First-principles data

When a neutral Sb atom on As's site in clean GaAs(001)-c(4×4)β, strained by −3.0% in its plane (in-plane supercell area 1.20 nm²) is calculated with r²SCAN+rVV10, the mean length of the Sb atom's bonds to the host (in the top atomic layer) is 2.69 Å, the mean length of the Sb atom's bonds to the host (in the second atomic layer (a fourfold site next to two anions)) is 2.63 Å, the mean length of the Sb atom's bonds to the host (in the second atomic layer (a threefold site next to one anion)) is 2.64 Å, the mean length of the Sb atom's bonds to the host (in the fourth atomic layer) is 2.60 Å, the mean length of the Sb atom's bonds to the host (in the sixth atomic layer) is 2.56 Å and the mean length of the Sb atom's bonds to the host (in the eighth atomic layer) is 2.56 Å.